At the r²SCAN level, TaRu3 (Imm2) shows an energy width ΔE of the hyperbolic window of 0.00 eV and a mean interband ε″ (800–2500 nm) of 56.
At the r²SCAN+rVV10 shifted to the HSE06 gap level, CaY2Te4 (Imma) shows a refractive index na at 589 nm of 3.14, an index of refraction for b-polarized light (589 nm) of 3.08 and an index of refraction for c-polarized light (589 nm) of 3.27.
At the r²SCAN+rVV10 level, NiP2S6 (C2) shows a hole effective mass along [010] of 0.92 m0, a valence-band hole effective mass at an angle of 8° to a of 1.5 m0 and a valence-band hole effective mass at an angle of 8° to the reciprocal axis c* of 6.8 m0.
According to r²SCAN+rVV10, Al(NH3)2F3 (C2/m) has an E_f of -1.6 eV per atom.
At the r²SCAN level, Ba2PtCuZn6 (R-3m) shows a Cu quadrupolar coupling magnitude of 3.40 MHz, a highest nuclear quadrupole resonance frequency of copper of 1.70 MHz, a main component Vzz of the EFG tensor at Zn of -9.57 ×10²¹ V/m², a ηQ(Zn) of 0.08, a Zn quadrupolar coupling magnitude of 28.2 MHz and a highest nuclear quadrupole resonance frequency of zinc of 8.46 MHz.
According to r²SCAN, HfPTe (Immm) has a rigidity modulus of 52.2 GPa, a Young's modulus of 128 GPa, a negative ratio of transverse to axial strain of 0.23, a ρ of 8.23 g/cm3, a B of 77.2 GPa and a universal anisotropy index A^U of 0.71.
At the r²SCAN+U level, AgCuCrF6 (C2/c) shows an E_f of -2.2 eV per atom.
According to r²SCAN, PdAu (Pm-3m) has an ε′(633 nm) of -11 and an imaginary part of the relative permittivity at 633 nm of 16.